Simulation summary

| crystal | case | method | spin magnetic moment within the atom-centered spheres of the GeHSiF<sub>3</sub> at 19.3 fs into the trajectory [Bohr magnetons] | spin magnetic moment within the atom-centered spheres of the GeHSiF<sub>3</sub> at 40.3 fs into the trajectory [Bohr magnetons] | spin magnetic moment within the atom-centered spheres of the GeHSiF<sub>3</sub> at 64.3 fs into the trajectory [Bohr magnetons] | spin magnetic moment within the atom-centered spheres of the GeHSiF<sub>3</sub> at 95.8 fs into the trajectory [Bohr magnetons] | spin magnetic moment within the atom-centered spheres of the GeHSiF<sub>3</sub> at 143.8 fs into the trajectory [Bohr magnetons] | spin magnetic moment within the atom-centered spheres of the GeHSiF<sub>3</sub> at 224.8 fs into the trajectory [Bohr magnetons] |
|---|---|---|---|---|---|---|---|---|
| slab of Si<sub>0.5</sub>Ge<sub>0.5</sub>(100)-(2×1) with each dimer atom capped by a single H and HF subsequently added at an areal density of 3.3 nm⁻² | recoil ejection of GeHSiF3 from the surface, one run with GeHSiF<sub>3</sub> recoiling as a unit at an initial 6.279 eV along the outward normal, bound to the surface by 2 Ge–Ge bonds, its Ge starting 3.13 Å below the uppermost atom, 1.22 nm² supercell at 0 K | r2SCAN molecular dynamics | 0.00 | 0.00 | 0.00 | 0.02 | 0.26 | 0.00 |